{"formula": "monoclinic MgZnBr₄", "sg": "No. 10", "xc": "DFT-r2SCAN", "theoretical band gap [eV]": 3.98}
{"formula": "tetragonal Ca₃Y₂Cu₅O₁₀", "sg": "No. 123", "xc": "DFT-r2SCAN", "crystallographic density D_x [g/cm3]": 5.45, "formation energy with respect to competing phases [meV per atom]": 89, "cohesion energy [eV atom⁻¹]": 5.28, "density of states at the Fermi level [per eV per atom]": 0.13}